RuZr (space group R-3m) / PET-OMAD-S (machine-learned potential) / Voigt–Reuss–Hill shear modulus 77.20 GPa / Hill-averaged Young's modulus 203.2 GPa / elastic tensor component C11 331.9 GPa / elastic tensor component C12 109.8 GPa / elastic tensor component C44 60.30 GPa / maximum zone-centre vibrational frequency of the computational cell 212.2 1/cm
Sr2HfZrO6 (space group I4/m) / GW (G0W0 from PBEsol) / calculated electronic band gap 5.62 eV
AlGa2In3Sb6 (space group No. 21) / r2SCANh / calculated Eg (direct) 0.702 eV
Mo2AlInO8 (space group No. 164) / SevenNet-l3i5 (machine-learned potential) / min. optical phonon freq. at Γ (imag. as negative) -46.30 1/cm
PbK2I4 (space group No. 12), same cell size and shape as Rb2PbI4 / MACE-MPA-0 (machine-learned potential) (remark: without LO-TO splitting) / highest Γ-point phonon frequency 99 1/cm
BiNaK2 (space group No. 194), (0001) biaxial strain, ε = -1% / PBEsol (remark: without LO-TO splitting) / highest Γ-point phonon frequency 152 1/cm
Ru2ZrGe (space group No. 123) / GAM (remark: without LO-TO splitting) / highest Γ-point phonon frequency 264 1/cm
MgCd4STe4 (space group No. 160) / PBEsol / calculated electronic band gap 0.39 eV
PdTiSi (space group No. 187) / r2SCAN+rVV10 / atomic volume 14.5 Å³/atom
AuNi2Pt3 (space group No. 123) / LDA / total magnetic moment per atom 0.23 μB per atom
Rb3ScAl2Sb3H3 (space group R3) / PET-OMat-S (machine-learned potential) / bulk modulus 22 GPa
BaCa2PSb (space group P4mm) / PBEsol / Voigt–Reuss–Hill shear modulus 11.44 GPa / Hill-averaged Young's modulus 30.26 GPa / elastic tensor component C11 61.79 GPa / elastic tensor component C12 13.10 GPa / elastic tensor component C13 23.02 GPa
Ba2AsP7 (space group P1) / GW (G0W0 from PBE) / calculated electronic band gap 1.03 eV
KAgC2 (space group P4/mmm) / HSE06 / calculated electronic band gap 3.42 eV
InGa3P2Sb2 (space group P-4m2), -1% biaxial strain in the (001) plane / r2SCANh / calculated Eg (direct) 0.848 eV
AgY4Ga3 (space group P4/mmm) / PBEsol / formation energy from the elements -0.58 eV per atom